Ta₂ZrC₃ in #139
functional: PBEsol
density of electronic states g(E) within roughly 0.4 eV on either side of the Fermi level: 0.299 states/eV per atom

ZrHf₂Sc₂ in #166, (0001) surface plane, d_slab = 13.0 Å
functional: optB88-vdW
density of electronic states g(E) within roughly 0.2 eV on either side of the Fermi level: 2.001 states/eV per atom